With r2SCAN, we obtain for the (0001) surface of LuNi5 (P6/mmm) (remark: on the LuNi2 side of (0001), next to Lu and Ni) a r2SCAN E_act for H2O_ads dissociation of 0.40 eV, a H2O dissociation TS energy (r2SCAN) of -0.442 eV and an E_ads(dissociated H2O, adjacent fragments, r2SCAN) of -2.52 eV. With r2SCAN+rVV10, we obtain for UY6O12 (R-3, No. 148) a modulus of rigidity (G) of 64 GPa and an elastic modulus (E) of 169 GPa. Calculations on Mo27C26 (P-6m2, No. 187) (no spin) with r2SCAN yield a V/N of 10.5 Å³ per atom. Calculations on the SnTiNi2 (3 3 1) surface (Fm-3m, No. 225) (no spin) with PBEsol yield a specific surface energy of 1.78 J/m2. Calculations on HgMg3Te4 (P-43m, No. 215) with r2SCAN+rVV10 yield a volumetric mass density of 4.83 g/cm3, a formation energy ΔE_cp relative to the most competing phases of 10 meV atom⁻¹ and an E_coh per atom of 2.83 eV atom⁻¹. Calculations on CuNdS2 (P21/c, No. 14) with HSE06 (remark: 4f moments left out) yield a net magnetic moment μ of 0.00 μ_B/atom. With r2SCAN+U+rVV10, we obtain for the (010) surface of MnWO4 (P2/c) a specific surface energy of 0.73 J/m2. With an optimally tuned hybrid (PBE-based, with a spin-orbit correction), we obtain for Si19Te8 (R3c) a computed difference between the minimum direct gap and the fundamental gap with the optimally tuned hybrid functional of 0.00 eV.